Mo1 Nb2 Si4 Zr1 [R-3m] by r2SCAN → calculated band gap 0.0 eV
Cl6 Cu2 W1 [R3] by HSE06+D3(BJ) (remark: doubtful: a missing or small moment may come from starting with too little spin, or none) → calculated band gap 0.0 eV
Al1 B4 Ga1 [C2/m] by r2SCAN → calculated band gap 0.0 eV
I1 K1 Ni1 O6 [P312], +2.4% uniaxial strain along [0001] by RS-DDH → calculated band gap 3.6 eV
Hf1 N8 Si5 [I-4] by PBEsol → calculated band gap 3.3 eV
SrSnO3 [Imma], +2.4% uniaxial strain along [010] by GW (G0W0 from PBEsol) → calculated band gap 3.3 eV [experiment: unstrained SrSnO3 (Pnma): band gap = 4.16 eV]
Ge3 Se2 Sn1 Te2 [R3m], -0.75% uniaxial strain along [1-100] by N12 → calculated band gap 0.3 eV
Ge4 Se3 Te1, 2D sheet by HSE06 → calculated band gap 1.1 eV
VWB4 [Pmmm], +2% uniaxial strain along [100] by HISS+SOC → calculated band gap 0.0 eV
B4 In3 O12 Y1 [R32], at 16 GPa by GW (G0W0 from r²SCAN) → calculated band gap 6.4 eV
Mn2 Se6 Ti1 [P-3m1], at 3 GPa by r²SCAN+rVV10 → calculated band gap 0.0 eV
Ir1 N2 [Pnnm] by TPSS → calculated band gap 0.0 eV
Ba2 Bi2 Sn1 [Immm] by AM05 → calculated band gap 0.0 eV
Au8 Fe3 [C2/m], spins alternating (010) planes by HSE06 → calculated band gap 0.0 eV
As1 B5 P2 Sb2 [R3m] by PBEsol (remark: doubtful: the gap is so narrow that the bands may be crossed or inverted) → calculated band gap 0.0 eV
Co1 La1 Sn4 [Cmcm] by WC → calculated band gap 0.0 eV
Co1 Cu1 Nb1 W1 [Pmm2] by HSEsol → calculated band gap 0.0 eV
Mn5Ir [Cmmm] by LDA → calculated band gap 0.0 eV
As1 Ba1 F1 Hg1 [P4/nmm], at 4.5 GPa by HSE06 → calculated band gap 0.3 eV
Pt3 Se8 Ta1 [C2/m] by HSE06+D3(BJ) → calculated band gap 0.0 eV
Co2 Fe1 Ru1 Y4 [Pm] by HSE06 → calculated band gap 0.0 eV
C10H6S2 [P-1], on the lattice of C10H6Se2 by HSE06+D3 → calculated band gap 3.4 eV
Si6 V1 W2 [Immm], at 4 GPa by rev-vdW-DF2 → calculated band gap 0.0 eV
B2Al5P7 [R3m] by LDA → calculated band gap 0.9 eV